Crystal & Space group & System & Theory & Remark & Result & measured \\
\hline
MgBe4SSe4 & R3m & +1% isotropic strain within the (10-10) plane & r2SCAN & - & m_e* 0.38 m₀ & - \\
C4H6N2Se3 & P2_1/c & keeping the C4H6N2S3 lattice & r²SCAN+D4 & - & m_e* 1.85 m₀ & - \\
Ca2PtAu & Amm2 & - & r2SCAN & without LO-TO splitting & highest phonon wavenumber at q = 0 (without LO–TO splitting) 207 cm-1 & - \\
HfMoZr4N6 & Pm & +2.4% strain along [001], no Poisson relaxation & r2SCAN & - & density of states within about 0.4 eV of the Fermi energy 0.318 states/eV per atom; ΔE vs. the undeformed cell 8.720 meV/atom; uniaxial stress σ (positive in tension) 9.870 GPa & - \\
Co4Ga3Pb & R-3m & - & MVS & - & density of states within about 0.2 eV of the Fermi energy 0.663 states/eV per atom & - \\
CsLaO2 & R-3m & - & PBEsol & - & m_e* 0.53 m₀ & - \\
lead molybdate (PbMoO4) & I4_1/a & P = 16 GPa & GLLB-SC & - & theoretical E_g (direct) 3.167 eV & - \\
Ba2Al2O5 & P4/mmm & - & WC & - & atomic volume 13.3 Å^3/atom & - \\
Ta2MnS2Se4 & P3m1 & treated as non-magnetic & r²SCAN+rVV10 & - & density of states within about 0.4 eV of the Fermi energy 0.710 states/eV per atom & - \\
WMo4C3 & I4/mcm & - & PBEsol & - & atomic volume 11.4 Å^3/atom & - \\
dicobalt boride (Co2B) & I4/mcm & - & AM05 & - & theoretical band gap E_g 0.00 eV & band gap 0 eV (a metal, no gap) \\
Y4SiPTe2 & Imma & - & PET-OMAD-S (machine-learned potential) & without LO-TO splitting & highest phonon wavenumber at q = 0 (without LO–TO splitting) 311 cm-1 & - \\